Computed values

Compound; Space group; System; Theory; Remark; Substitutional energy [eV]
TaMo4; I4/mmm; Nb substituting for Mo (8-fold site), 1 in 20; r2SCAN+rVV10; -; -0.3
tantalum nitride (TaN); P-62m; Lu_Ta defect (6-fold site), substitution level 1/18; r²SCAN; -; -0.8
PtNiCu2; I4/mmm; Rh_Ni defect, substitution level 1/8; MACE-MPA-0 (machine-learned potential); -; 0.3
Ta3Al2C; P4132; Si substituting for Al, 1 in 8; HSE06; doubtful: it includes the strain energy of another functional's geometry; 0.5
RuIrCuAl; P4mm; Ag substituting for Cu, 1 in 8; r2SCAN+SOC; -; 1.2
Cd4HgS3Se2; Cm; Cu substituting for Cd (next to 4 Se), 1 in 12; PET-OMat-S+D3(BJ) (machine-learned potential); -; 1.4
Cu2HgSiS2Se2; Fmm2; Fe_Si defect, substitution level 1/4; r2SCAN+rVV10; -; 0.9
Mg3MnN3; Cmcm; C_N defect (6-fold site), substitution level 1/12; HSE06; -; 3.1
indium monotelluride (InTe); Fm-3m; Se_Te defect, substitution level 1/16; r²SCAN; doubtful; -0.2
D022 vanadium trialuminide; I4/mmm; Sc_Al defect (site 1 of 2), substitution level 1/27; HSE06; -; 0.5
ZrTi2NiSi4; Pm; vanadium dopant on a Zr site, substitution level 1/4; r²SCAN; -; 1.2
ScZr12Zn3; P4/mmm; W_Zr defect (site 3 of 5), substitution level 1/24; PBEsol; -; 1.0